DFT results

amorphous SiO2 with 4.1 OH per nm², bis(ethylcyclopentadienyl)ruthenium adsorbed on a full inhibitor layer of dichlorodimethylsilane (bound by SiMe2Cl2 + H* → SiC2H6Cl* + HCl; 2.8 per nm²), 1.45 nm² cell | ωB97M-V//r2SCAN+rVV10 (remark: not checked against measurements; one patch of a glass that a learned potential made; the slab has a lower form) | non-dissociative adsorption energy (negative if bound): -0.73 eV